formula & symmetry & case & theory & remark & B$_0$ [GPa] \\
\hline
Na2SnO3 & Cmcm & - & MACE-MPA-0 (machine-learned potential) & - & 53 \\
GeZrO$_3$ & #221 & - & GGA-PBE & - & 159 \\
CaMgTi2P4 & P4/mmm & - & MACE-MPA-0 (machine-learned potential) & - & 82 \\
HfFeH2 & Cmmm & - & MACE-MPA-0 (machine-learned potential) & - & 191 \\
PtAgCu2 & P2/m & - & EAM (force field) & - & 127 \\
Ti7C3N4 & I4mm & - & PET-OMat-S (machine-learned potential) & - & 256 \\
Mg3NiO4 & Pm-3m & - & CHGNet 0.3.0 (machine-learned potential) & not the ground state & 136 \\
BaCaTi$_2$O$_6$ & #225 & constrained to the BaSrTi$_2$O$_6$ lattice & GGA-PBE & - & 155 \\
Ta6NbC7 & R-3m & - & PET-MAD-S 1.6 (machine-learned potential) & - & 249 \\
ScZnInO$_4$ & #160 & - & LDA & - & 169 \\
CaB$_2$CrO$_6$ & #148 & - & PET-OMat-S (machine-learned potential) & - & 114 \\
Li$_3$CrS$_4$ & #215 & - & BLYP & - & 11 \\